DFT results

Within r2SCAN + dilute-defect thermodynamics with r2SCAN vibrations, a native aluminum interstitial in intermetallic Al2Ca (space group Fd-3m) (interstitial void site, not a split interstitial, lowest-energy configuration found) (remark: not checked against measurements) is found to have a log10 of the equilibrium defect site fraction (per lattice site) at 400 °C, on-stoichiometry of -19.0, a log10 of the equilibrium defect site fraction (per lattice site) at 400 °C, 0.2 at.% Al excess of -16.8 and a log10 of the equilibrium defect site fraction (per lattice site) at 400 °C, 0.2 at.% Ca excess of -22.2.